Simulation summary

According to PBEsol+SOC, PtCsH2 (No. 63) (remark: doubtful: the k-mesh, or the interpolation on it, may be too coarse) has a D(E) averaged from about 0.2 eV below to about 0.2 eV above E_F of 0.129 states/eV per atom.
At the v2-sregTM level, TiAl3-type Pd3Ta (under uniaxial strain of +1.2% in the [100] direction) shows a D(E) averaged from about 0.2 eV below to about 0.2 eV above E_F of 0.362 states/eV per atom and a mean Fermi velocity ⟨v_F⟩ of 5.272 10⁵ m/s.